| Formula | Space group | Case | Method | Result |
|---|---|---|---|---|
| CdZnO2 | P-4m2 | - | LDA | density 6.497 g/cm³; mean distance to the nearest neighbour 2.011 Å; lattice constant a 3.321 Å; lattice constant c 4.863 Å; mean distance from Cd to its 4 nearest neighbours 2.166 Å |
| C$_2$N$_2$Nb$_2$TaV | No. 6 | 2 + 2 superlattice | PBEsol | volume 10.4 Å³/atom |